Calculated properties

formula & space group & system & theory & remark & result \\
\hline
Sn4SiGe3O16 & Pmm2 & - & MACE-MPA-0+D3(BJ) (machine-learned potential) & - & K_0 199 GPa \\
AuRbIBr2 & P-1 & - & GGA-PBEsol & - & ρ 5.440 g/cm3; mean NN distance 2.705 Å; cell length a 7.364 Å; b 7.640 Å; cell length c 8.145 Å; mean nearest-neighbor distance d_NN(I) 2.691 Å \\
LiCsBrCl & P4/nmm & - & GGA-PBE & - & second-order elastic constant C44 5.04 GPa; maximum phonon frequency at Γ (simulation cell) 378.0 1/cm; mixing enthalpy with respect to P4/nmm CsLiBr2 and P4/nmm CsLiCl2 10.16 meV atom⁻¹; ν_H 0.324 \\
L10 NiCu & P4/mmm & Au substituting for Cu, 1 in 16 & GGA-PBEsol & doubtful & electronic density of states near the Fermi level (within about 0.4 eV) 1.124 states/eV per atom \\
Zn3Cd2MgO6 & C2 & neutral point defect Vac_{Zn} (site 1 of 2), 36-atom simulation cell & r²SCAN+rVV10 & - & calculated maximum gap around the Fermi energy 1.035 eV; calculated HOMO-LUMO gap 0.000 eV \\
tetragonal AgO & - & (0 0 1) surface plane, 11.5 Å thick & GGA-PBEsol & - & surface energy per unit area 0.77 J/m^2 \\
Bi3SbTe6 & Pm & sheet, 1L nanosheet & PBE+D3(BJ) & - & formation energy from the elements -0.11 eV per atom \\
ZrHf2Se6 & C2/m & sheet, 2L & DFT-LDA & - & E_vac − E_CBM 5.46 eV \\
AlGaSb2 & R3m & (11-20) surface plane, 8.7 Å thick & AM05 & - & IP 4.66 eV \\
Fe2Si & P-3m1 & (10-10) surface plane, 6.7 Å thick & GGA-PBEsol & - & surface energy per unit area 2.56 J/m^2 \\
BiSbSeTe2 & R3m & sheet, 3 layers & PBE0@PBE & - & calculated energy band gap 0.86 eV \\
NbZrHfN3 & P2_1/m & - & MACE-MPA-0 (machine-learned potential) & - & atomic volume 11.7 Å3/atom \\
Ta5Ge3 & Fmmm & - & AM05 & - & electronic density of states near the Fermi level (within about 0.4 eV) 0.386 states/eV per atom \\
PbRu3O8 & C2/m & Fe substituting for Ru (site 2 of 2), 1 in 6 & GGA-PBEsol & - & cell length a 8.952 Å; b 6.399 Å; cell length c 4.644 Å; mean distance between the dopant and its 6 nearest neighbours 1.903 Å; change in cell volume per atom -1.945 % \\
MoTaSe4 & P-6m2 & neutral point defect Mo_{Ta}, 24-atom simulation cell & PBE+D3(BJ) & doubtful & electronic density of states near the Fermi level (within about 0.4 eV) 0.314 states/eV per atom \\
α-SnO & - & point defect Sb_{Sn}, 1 in every 16 substituted & PBE+D3(BJ) & - & electronic density of states near the Fermi level (within about 0.4 eV) 0.067 states/eV per atom \\